Within LDA, Cd2BeZnS3Se (No. 6) (remark: doubtful: it includes the strain energy of another functional's geometry) is found to have a mixing energy relative to Cd2Zn2S3Se and Cd2Be2S3Se in the Amm2 structure of 11.68 meV/atom.